When the (0001) surface of Cu2ZrP2 [P-3m1] (12.2 Å film) is calculated with LDA, the average DOS within approximately ±0.2 eV of the Fermi level is 0.187 states/eV per atom.

We ran HSE06@PBE on a (001) film of ZnF2 (about 8 Å thick, with Cd for the outermost Zn) and found that its ionization potential is 8.56 eV.

When Li substituting for Mn in a sheet of MnBr2 (25% Li) is calculated with PBE, the E_vac − E_F is 6.07 eV.

We ran PBEsol on the (11-20) surface of InGaSb2 [P3m1] (6.7 Å film) and found that its ionization potential is 4.92 eV.

Measurements on BN (cubic, F-43m) find an electron affinity of -0.3 eV. When a freestanding sheet of boron nitride [Fmm2, orthorhombic] (layer count 4) is calculated with optB88-vdW, the CBM depth below vacuum is 2.24 eV.

When the (100) face of PdSeS [Pca2_1, orthorhombic] (8.5 Å slab) is calculated with PBEsol, the surface energy is 0.70 J/m².

We ran PET-MAD-S 1.6 (machine-learned potential) on HfWO5 [Pm, monoclinic] and found that its mean atomic volume is 13.5 Å³ per atom.

When the (11-20) face of PdNiGe [P3m1, trigonal] (8.1 Å slab) is calculated with PBE, the average DOS within approximately ±0.2 eV of the Fermi level is 0.749 states/eV per atom.

When the (110) face of CsCl-type ruthenium monosilicide (8.2 Å slab) is calculated with PBEsol, the mean nearest-neighbour distance is 2.475 Å, the vertical distance between the film's topmost and bottommost nuclei is 6.221 Å and the min. internuclear distance is 2.429 Å.

When AgSi4 [Fmmm, orthorhombic] is calculated with PBEsol, the lattice parameter along the a axis is 4.934 Å, the lattice parameter b is 6.081 Å, the c-axis lattice parameter is 11.55 Å, the ρ_calc is 4.222 g/cm³, the mean nearest-neighbour distance is 2.405 Å and the min. internuclear distance is 2.372 Å.

We ran PBE+D3(BJ) on a freestanding sheet of ordered Hf0.5Zr0.5Se2 [C2/m, monoclinic] (layer count 2) and found that its ionization potential is 5.46 eV.

We ran PBEsol on Ni2GeSi [Pmn21] (remark: without LO-TO splitting) and found that its highest Γ-point phonon frequency is 397 1/cm.

We ran PBEsol on the (11-20) face of CdZn2SSe2 [P3m1, trigonal] (8.1 Å slab) and found that its ionization potential is 5.81 eV.

We ran optB86b-vdW on the (010) face of BaNCSCl [P2_1/m, monoclinic] (9.1 Å slab) and found that its CBM depth below vacuum is 1.88 eV.

When A15 Nb3Ga is calculated with MACE-MPA-0 (machine-learned potential), the formation energy is -0.21 eV atom⁻¹.

When the (100) face of Pb6S5Se [C2/m, monoclinic] (12.8 Å slab) is calculated with PBE, the CBM depth below vacuum is 3.40 eV.

When Na2HgSn [F-43m, cubic] is calculated with PBEsol, the lattice parameter along the a axis is 7.202 Å.

We ran LDA (VWN) on a sheet of orthorhombic TlF [Pbcm] (3 layers) and found that its calculated energy gap is 2.97 eV.

Measurements on undoped HfO2 (monoclinic, P21/c) find a band gap of 5.7 eV. When a neutral O vacancy defect (3-fold site) in monoclinic hafnium(IV) oxide [P2_1/c, monoclinic] (24-site supercell) is calculated with PBEsol, the calculated max. energy gap near E_F is 2.721 eV and the calculated energy separation between the highest filled and lowest empty states is 0.961 eV.

We ran LDA on a freestanding sheet of CuNi3I8 [C2/m, monoclinic] (1 layer thick) (remark: doubtful: it includes the strain energy of another functional's geometry) and found that its formation energy is -0.36 eV atom⁻¹.

We ran r2SCAN+rVV10 on GeBi2Te4 [R3m, rhombohedral] and found that its hole effective mass (harmonic mean over directions) is 0.394 m_0.

When a neutral Zn vacancy defect in ZnAl2SiO6 [P-3m1, trigonal] (40-site supercell) is calculated with PBE+D3(BJ), the net spin magnetization integrated over the cell is 1.997 μB and the highest spin magnetic moment among all atomic sites is 0.219 μB.

Experimentally, Cd (phase not stated) has a mean surface energy of 0.67 J/m² (573 K). We ran PBEsol on the (001) face of elemental cadmium [I4/mmm, tetragonal] (7.2 Å slab) and found that its surface energy is 0.92 J/m².

We ran r²SCAN on the (100) face of CoPdGe [P4/nmm, tetragonal] (5.4 Å slab) and found that its average DOS within approximately ±0.2 eV of the Fermi level is 0.617 states/eV per atom, its spin polarization near E_F is -31.35 % and its highest spin magnetic moment among all atomic sites is 1.735 μB.

When TaNbAsP [Imm2, orthorhombic] is calculated with LDA, the mean atomic volume is 16.1 Å³ per atom.

When TaNbCN [R3m] is calculated with PBE, the average DOS within approximately ±0.2 eV of the Fermi level is 0.292 states/eV per atom and the average v_F is 7.681 10⁵ m/s.

We ran PBE+D3 on Li2H4O2BrCl [P21/m] and found that its formation energy referenced to the Cmcm phases of LiH2OCl and LiH2OBr is 3.221 meV per atom.

We ran PW91 on a Te-on-P substitution (site 2 of 4) in In3Ga2P4As [Cm, monoclinic] (site fraction 1/12) and found that its calculated energy separation between the highest filled and lowest empty states is 0.000 eV.

We ran PBE on the (110) face of ordered Ga0.5Al0.5N [P4/mmm, tetragonal] (10.4 Å slab) (remark: doubtful: it includes the strain energy of another functional's geometry) and found that its surface energy is 0.91 J/m².

We ran vdW-DF-cx on a neutral Li antisite on the Ga site in Li2AuGa [F-43m, cubic] (32-site supercell) and found that its average DOS within approximately ±0.4 eV of the Fermi level is 0.296 states/eV per atom.

When ZrIrNi2Si4 [Pm] is calculated with PBE (remark: doubtful: it includes the strain energy of another functional's geometry), the formation energy is -0.52 eV atom⁻¹.

We ran PBEsol on LuYPCl [R3m, rhombohedral] and found that its calculated energy gap is 0.00 eV.